Q: What does r²SCAN give for a substitutional Ag impurity at the Cd site (Ag_Cd) in As3Cd2CsMg2 (space group Pmmm, orthorhombic) (1/8 substitution)?
A: The lattice constant a is 4.468 Å, the lattice constant b is 4.486 Å, the lattice constant c is 10.88 Å, the mean distance from the doped site to its 4 nearest neighbours is 2.753 Å and the change in volume per atom is -0.901 %.

Q: What does PBEsol give for Be6NiZn (space group R-3m, rhombohedral)?
A: The volume is 8.8 Å³/atom.